Computed values

* CuZn2F8 in P-1, No. 2: r²SCAN+rVV10 hole mass (at 21° from the normal to the bc plane) 2.5 m_e, hole mass (at 5° from [101]) 7.3 m_e, hole mass (at 2° from the normal to the ac plane) 45 m_e
* C14H11N3O2S in P-1, No. 2: r²SCAN+rVV10 hole mass (along a) 2.0 m_e, hole mass (normal to the ac plane) 22 m_e
* LiBa2As2 in C2/m, No. 12: r²SCAN+rVV10 hole mass (along b) 0.33 m_e, hole mass (at 5° from the normal to the bc plane) 1.1 m_e, hole mass (at 5° from c) 3.2 m_e
* PbVTeO6 in P-31c, No. 163: r2SCAN hole mass (in the ab plane) 5.4 m_e
* BaRuO4Cl in P-1, No. 2: r2SCAN hole mass (at 14° from [011]) 5.6 m_e, hole mass (at 13° from [01−1]) 15 m_e, hole mass (at 3° from the normal to the bc plane) 50 m_e
* LaCu2O4 in C2/c, No. 15: r2SCAN hole mass (along b) 2.5 m_e, hole mass (normal to the bc plane) 5.7 m_e, hole mass (along c) 11 m_e
* SrTiO3 in P21/m: r2SCAN hole mass (at 12° from the normal to the ab plane) 1.8 m_e, hole mass (along b) 1.9 m_e, hole mass (at 12° from a) 14 m_e
* AgMg(SeO3)2 in C2/m: r2SCAN hole mass (along b) 5.3 m_e, hole mass (at 2° from c) 5.5 m_e
* SrCdSbBr in R-3m: r²SCAN+rVV10 hole mass (in the ab plane) 0.45 m_e, hole mass (along c) 25 m_e
* Fr2TlTaO4 in Imm2, No. 44: r²SCAN+rVV10 hole mass (along b) 1.3 m_e, hole mass (along a) 2.2 m_e, hole mass (along c) 2.9 m_e
* NaBeVS3 in Cmcm, No. 63: r2SCAN hole mass (along a) 0.79 m_e, hole mass (along c) 4.1 m_e, hole mass (along b) 6.2 m_e
* BiMgS2Br in C2/m: r2SCAN hole mass (along b) 1.4 m_e, hole mass (along a) 1.7 m_e, hole mass (normal to the ab plane) 2.3 m_e